Calculated properties

transition-state theory on optB88-vdW//r2SCAN+rVV10 (no better than guessing on published processes) gives the initial uptake of (cyclopentadienyl)tris(dimethylamido)hafnium after the inhibitor 3-hexyne (100 Pa; a full layer wherever it stays) on bare Cu(111) surface relative to amorphous SiO2 with 4.1 OH nm⁻² (precursor at 10 Pa) (remark: r2SCAN+rVV10 missed its lab check on sticking probabilities; first steps on ideal surfaces, not a film's selectivity; one patch of a glass that a learned potential made; the slab has a lower form; this approach missed its lab check on selectivity; uptake on Cu(111) is rough) a log10 of the uptake rate on Cu(111) over that on SiO2 (150 °C) of -0.1, a log10 of the uptake rate on Cu(111) over that on SiO2 (250 °C) of -0.8 and a log10 of the uptake rate on Cu(111) over that on SiO2 (350 °C) of -1.6.